Computed values

When the neutral Cr_i defect in Zn2Cr3AlSe8 in R-3m, #166 (28-atom simulation cell) is calculated with AK13, the calculated widest gap near the Fermi level is 0.256 eV and the calculated gap between filled and empty levels is 0.000 eV. We ran TASK on Sb substituting for Bi in Ca2BiO4 in I41/amd (1 in 4) and found that its density of states within about 0.4 eV of the Fermi level is 0.251 states/eV per atom.